Simulation summary

At the HSE06 hybrid DFT level, La5Al3Ti3O18 (P-1) shows a volume of 11.6 Å³/atom.
At the r2SCAN meta-GGA level, a (110) slab of CoNi3Si8 (I4/mmm) (NSP calculation) shows a surface energy of 1.51 J/m2.